First-principles data

MoCr, (010) film, about 11 Å thick ({110} on the underlying cubic axes) | LDA | vacuum work function 4.84 eV
Cu1 Ir1 Ru1, thin film exposing the (101) face, about 10 Å thick, with Rh for the outermost Cu | HSE06 | vacuum work function 4.77 eV
rhombohedral In2 Se1 Te1 (space group R-3m, No. 166), (11-20) face, 8.5 Å film | r2SCAN | vacuum work function 4.36 eV
orthorhombic Co1 Fe2 Ni3 (space group Cmmm, No. 65), (010) face, 10.4 Å film | PBEsol | vacuum work function 4.82 eV
hexagonal Ni1 Ru3 (space group P-6m2, No. 187), (11-20) face, 5.3 Å film | optB86b-vdW | vacuum work function 4.65 eV
tetragonal Cu1 La1 Y2 (space group P4/mmm, No. 123), (110) face, 7.4 Å film | PBEsol | vacuum work function 3.09 eV
Sc2CuGa2 (space group P4/mbm), (100) surface, 6.4 Å film | HSE12s | vacuum work function 3.40 eV
Sc4RuPd3 (space group P4/mmm), (110) surface, 4.5 Å film | HSE06 | vacuum work function 3.55 eV